At the r2SCAN+SOC level, NaTl₂InBr₄ (P2/m) shows a spin splitting of the valence band of 0.00 meV, a spin-splitting parameter α of the valence band of 0.00 eV Å, a spin splitting Δ_CB of 0.00 meV and a CB spin-splitting coefficient α of 0.00 eV Å.

At the r2SCAN+rVV10 level, BaNiBiAs (P4/nmm) shows a real permittivity ε′ at 633 nm of -4.6 and an optical dielectric constant (imaginary part, 633 nm) of 6.3.